First-principles data

r2SCAN+SOC predicts that V_Pb⁰ (site 2 of 2) in Ca3La3Pb2 intermetallic in #166 (32 atoms per supercell, pure elements as reference) (remark: doubtful: it includes the strain energy of another functional's geometry) has an E_form of 3.64 eV. PBE+D3(BJ) predicts that a sheet of WMo2S6 in Cm (3 layers) (remark: doubtful) has a CBM depth below vacuum of 4.14 eV. MACE-MPA-0 (machine-learned potential) gives the (11-20) surface of ordered Cd0.5Zn0.5Se in #156 (6.1 Å thin film) a surface formation energy of 0.25 J/m2. PBE gives the (100) surface of La2BiO2 (lanthanum bismuth oxide) in #139 (8.2 Å thin film) a mean distance to the closest neighbouring atom of 2.481 Å, a slab thickness between the outermost nuclei of 6.140 Å and a shortest nearest-neighbor distance of 2.251 Å. r²SCAN predicts that Ta_Hf in D023 HfAl3 (1/10 substitution) has a substitution energy of 0.68 eV. GFN1-xTB (tight binding) gives HfSi2N4 in Pm (remark: doubtful) a harmonic mean of the directional hole effective masses of 3.313 m₀. r²SCAN gives Mo_Fe in C15 HfFe2 in #227 (1/16 substitution) (remark: doubtful: it includes the strain energy of another functional's geometry) a substitution energy of 0.80 eV. PBE+D3(BJ) gives W3MoS6Te2 in Pm a mean atomic volume of 19.3 Å3/atom. PBE predicts that B substituting for C in 2H-SiC in P63mc (under +1.5% of biaxial strain in the (0001) plane, 1 in 18) (remark: doubtful) has a substitution energy of 2.08 eV. MACE-MPA-0+D3(BJ) (machine-learned potential) predicts that ordered Zr0.5Ti1.5SO3 in #12 has an enthalpy of formation of -2.64 eV atom⁻¹. revPBE gives IrPtAg2 intermetallic in #25 a magnetic moment of 0.05 μ_B/atom. PBEsol predicts that the (11-20) surface of wurtzite MgSe (10.5 Å thin film) has a surface formation energy of 0.47 J/m2.